trigonal TaWN2 (11-20) [P3m1, trigonal], film 7.6 angstroms in thickness / PBEsol / electron work function: 3.75 eV
orthorhombic HfSnO4 (100) [Cmmm, orthorhombic], film 13.6 angstroms in thickness / LDA (remark: doubtful: it includes the strain energy of another functional's geometry) / surface energy: 1.25 J m⁻²
WMo [Cmmm], (010) surface, 4.4 Å film / PBE / electron work function: 4.63 eV
orthorhombic MgMn2Ir (100) [Ama2, orthorhombic], film 6.7 angstroms in thickness / PBE (remark: not the ground state) / electronic density of states near the Fermi level (within about 0.2 eV): 1.010 states/eV per atom / spin polarisation in the vicinity of the Fermi level: -24.25 % / largest atomic spin magnetic moment: 3.753 μB
trigonal Li5In4 (10-10) [P-3m1, trigonal], film 8.2 angstroms in thickness / LDA (remark: doubtful: it includes the strain energy of another functional's geometry) / surface energy: 0.78 J m⁻²
monoclinic InGaAl2SbAs3 [Pm, monoclinic] / mBJ / calculated largest gap near E_F: 0.355 eV / calculated HOMO-LUMO energy gap ΔE_HL: 0.355 eV
tetragonal Ti3W2Al11 [P4mm, tetragonal] / rSCAN / electronic density of states near the Fermi level (within about 0.4 eV): 0.362 states/eV per atom
tetragonal ordered Mg0.75Zn0.25O (110) [P4/mmm, tetragonal], film 8.5 angstroms in thickness / PBEsol / surface energy: 0.94 J m⁻²
rhombohedral YAlO3 (11-20) [R-3c, rhombohedral], film 10.6 angstroms in thickness / WC (remark: doubtful: it includes the strain energy of another functional's geometry) / surface energy: 1.60 J m⁻²
face-centered cubic Pd (001), film 7.8 angstroms in thickness / r2SCAN+SOC / electronic density of states near the Fermi level (within about 0.2 eV): 1.946 states/eV per atom
orthorhombic ordered Sn0.5Si0.5O2 (010) [Cmmm, orthorhombic], film 12.9 angstroms in thickness / PBE / electron affinity χ: 5.69 eV
InAlSb2 [I-42d], neutral In-on-Sb antisite, 32-atom cell, from the pure elements / PBEsol (remark: doubtful) / E_form: 1.34 eV